DFT results

PBEsol gives La2ScRuO6 in P4/mmm, no. 123 (under an applied pressure of 3 GPa) a volume of 12.3 Å³/atom.

PBE+D3(BJ) gives TaWS2Se2 in P-6m2 (-1.5% biaxial strain in the (0001) plane) a volume of 18.8 Å³/atom.